PET-OMAD-S (machine-learned potential) run on hexagonal Mo2ZnC (P-6m2, hexagonal) finished: E_form = -0.02 eV/atom
PET-MAD-S 1.6 (machine-learned potential) run on ZrNbAl3Ga (R3m) finished: E_form = -0.49 eV/atom
DFT-PBEsol run on tetragonal BaMgO2 (P4/nmm, tetragonal) finished: E_form = -2.65 eV/atom
r2SCAN+rVV10 run on cubic Rb2PdAgF6 (Fm-3m, cubic) finished: E_form = -2.15 eV/atom
DFT-HSE06 run on trigonal Al3B3As4Sb2 (P3m1, trigonal) (remark: doubtful: it includes the strain energy of another functional's geometry) finished: E_form = 0.03 eV/atom
SCAN+rVV10 run on tetragonal AgCuMgSiSe4 (I-4, tetragonal) finished: E_form = -0.57 eV/atom
DFT-r2SCAN run on Ti4NbCo (P4/mmm) finished: E_form = -0.08 eV/atom
rSCAN run on orthorhombic Rb4AuBr3 (Cmmm, orthorhombic) (remark: doubtful: it includes the strain energy of another functional's geometry) finished: E_form = -1.59 eV/atom
DFT-r2SCAN run on CaGeF4 (Amm2) finished: E_form = -3.11 eV/atom
SevenNet-l3i5 (machine-learned potential) run on tetragonal BaCuAlSi2 (I-4m2, tetragonal) finished: E_form = -0.34 eV/atom
r2SCAN+rVV10 run on tetragonal Ca5Au2O8 (I4/mmm, tetragonal) finished: E_form = -2.30 eV/atom
rev-vdW-DF2 run on K2SnSeTe (P21/m) (remark: doubtful: it includes the strain energy of another functional's geometry) finished: E_form = -0.85 eV/atom